{"compound": "reaction H₂O* → OH* + H* on Ru(10-15) precovered with 1.2 DMBD per nm²", "system": "1.69 nm² cell, dmbd: 2,3-dimethylbutadiene", "method": "harmonic transition-state theory on RPBE//rev-vdW-DF2", "remark": "any barrier to entering the layer is left out", "log10(sr) at 300 °C, with sr the reactive sticking coefficient without blocking by the layer": -4.2}
{"compound": "reaction HCOOH* → COOH* + H* on Ir(111) precovered with 1.9 hfac per nm²", "system": "1.61 nm² cell, hfac: hexafluoroacetylacetonate", "method": "harmonic transition-state theory on r2SCAN+rVV10//rev-vdW-DF2", "remark": "the same calculation in rev-vdW-DF2 missed its lab check on clean surfaces' barriers; any barrier to entering the layer is left out", "log10(sr) at 300 °C, with sr the reactive sticking coefficient without blocking by the layer": -1.2}